Calculated properties

Compound, Symmetry, Theory, Remark, Mean AM spin splitting at the HSE06 level [eV]
rhombohedral GaCrF6, R-3, a test of r2SCAN+U's magnetic order (no splitting calculated), not an altermagnet, 0.000
triclinic Lu2Cu(SO4)2(TeO3)2, P-1, a test of r2SCAN+rVV10's magnetic order (no splitting calculated), not an altermagnet, 0.000
Magnéli phase V5O9, -, a test of r2SCAN+U's magnetic order (no splitting calculated), not an altermagnet, 0.000
TbCrO3, Pnma, HSE06 hybrid DFT, -, 0.023